Relaxed structures from a DFT study of one impact of a neutral 50 eV Ar atom on Mo(110), with half a layer of O in threefold hollows (2×1); on a line that passes 1.28 Å from O 1.1 Å above the top and 1.56 Å from Mo at the top

They can include metastable forms, forms that only their symmetry keeps from distorting, and reference structures, such as a clean host or a free molecule. Many lattices were held, and may come from another functional. Learned potentials proposed many of the starting structures, and made any amorphous part.

A slab after an impact (130 Mo and 13 O atoms), relaxed in r2SCAN with the first 26 atoms held:
143
Lattice="-9.076 10.2683 0 -6.3532 -12.8354 0 0 0 24" pbc="T T F"
Mo -9.076 -8.985 2
Mo -6.353 -8.985 2
Mo -9.984 -6.418 2
Mo -7.261 -6.418 2
Mo -4.538 -6.418 2
Mo -13.614 -3.851 2
Mo -10.891 -3.851 2
Mo -8.168 -3.851 2
Mo -5.446 -3.851 2
Mo -2.723 -3.851 2
Mo -14.522 -1.284 2
Mo -11.799 -1.284 2
Mo -9.076 -1.284 2
Mo -6.353 -1.284 2
Mo -3.63 -1.284 2
Mo -0.908 -1.284 2
Mo -12.706 1.284 2
Mo -9.984 1.284 2
Mo -7.261 1.283 2
Mo -4.538 1.283 2
Mo -1.815 1.283 2
Mo -10.891 3.851 2
Mo -8.168 3.851 2
Mo -5.446 3.851 2
Mo -9.076 6.418 2
Mo -6.353 6.418 2
Mo -7.256 -10.271 4.129
Mo -10.886 -7.703 4.125
Mo -8.174 -7.706 4.118
Mo -5.45 -7.707 4.116
Mo -11.799 -5.138 4.124
Mo -9.072 -5.134 4.12
Mo -6.351 -5.139 4.126
Mo -3.625 -5.133 4.115
Mo -12.714 -2.569 4.126
Mo -9.992 -2.573 4.118
Mo -7.258 -2.568 4.115
Mo -4.536 -2.562 4.121
Mo -1.814 -2.566 4.126
Mo -13.613 -0.005 4.126
Mo -10.891 -0.002 4.116
Mo -8.168 -0.008 4.118
Mo -5.445 0 4.118
Mo -2.722 -0.003 4.118
Mo -0.006 -0.005 4.119
Mo -11.803 2.564 4.113
Mo -9.075 2.565 4.122
Mo -6.351 2.567 4.118
Mo -3.63 2.561 4.122
Mo -9.98 5.134 4.116
Mo -7.251 5.139 4.111
Mo -8.172 7.7 4.126
Mo -5.45 -3.856 6.348
Mo -9.998 1.282 6.342
Mo -9.072 -8.995 6.372
Mo -6.364 -8.983 6.364
Mo -9.98 -6.424 6.367
Mo -7.255 -6.414 6.376
Mo -4.525 -6.428 6.365
Mo -10.885 -3.86 6.355
Mo -13.617 -3.841 6.368
Mo -8.183 -3.846 6.367
Mo -2.729 -3.843 6.364
Mo -14.535 -1.278 6.381
Mo -11.798 -1.299 6.363
Mo -9.081 -1.278 6.367
Mo -6.353 -1.297 6.373
Mo -3.637 -1.28 6.377
Mo -0.91 -1.277 6.37
Mo -12.705 1.27 6.368
Mo -7.258 1.274 6.363
Mo -4.533 1.289 6.366
Mo -1.82 1.27 6.374
Mo -8.173 3.845 6.352
Mo -10.9 3.859 6.355
Mo -5.456 3.856 6.353
Mo -9.075 6.42 6.364
Mo -6.359 6.423 6.374
Mo -10.885 -7.69 8.589
Mo -8.177 -7.684 8.641
Mo -5.417 -7.71 8.607
Mo -11.798 -5.126 8.613
Mo -9.064 -5.119 8.637
Mo -6.365 -5.124 8.559
Mo -3.676 -5.113 8.583
Mo -12.734 -2.563 8.589
Mo -10.006 -2.56 8.634
Mo -7.265 -2.561 8.602
Mo -1.839 -2.563 8.645
Mo -13.622 -0.002 8.569
Mo -10.921 0.012 8.636
Mo -8.227 0.005 8.571
Mo -5.48 0.009 8.632
Mo -2.753 0.024 8.615
Mo -0.029 0.008 8.644
Mo -6.358 2.545 8.586
Mo -11.771 2.552 8.593
Mo -9.069 2.572 8.562
Mo -3.672 2.587 8.613
Mo -10.015 5.13 8.585
Mo -7.25 5.132 8.616
Mo -8.204 7.707 8.638
Mo -7.279 -10.257 8.657
Mo -4.563 -2.565 8.651
Mo -10.87 3.842 10.635
Mo -4.574 -6.351 10.656
Mo -8.252 3.874 10.684
Mo -6.367 6.444 10.723
Mo -6.336 -9.058 10.833
Mo -9.167 -8.949 10.758
Mo -7.227 -6.454 10.823
Mo -13.573 -3.867 10.848
Mo -8.132 -3.886 10.815
Mo -10.959 -3.75 10.773
Mo -5.438 -3.836 10.838
Mo -2.661 -3.825 10.826
Mo -14.5 -1.334 10.815
Mo -11.883 -1.222 10.784
Mo -6.486 -1.192 10.758
Mo -3.695 -1.235 10.832
Mo -9.971 1.244 10.844
Mo -7.402 1.321 10.754
Mo -1.934 1.315 10.829
Mo -9.035 6.38 10.838
Mo -10.034 -6.357 10.887
Mo -9.064 -1.313 10.862
Mo -1.068 -1.186 10.868
Mo -4.574 1.312 10.872
Mo -5.435 3.895 10.911
Mo -12.836 1.348 11.126
O -7.747 -8.116 11.943
O -6.888 -10.682 11.971
O -8.579 -5.495 11.992
O -14.963 -2.932 11.982
O -9.525 -2.934 11.981
O -4.078 -2.892 11.979
O -10.514 -0.301 11.982
O -5.082 -0.325 11.984
O -6.122 2.316 11.959
O -5.049 5.53 12.017
O -7.638 7.331 11.996
O -10.373 7.368 11.99
O -12.803 1.737 12.794
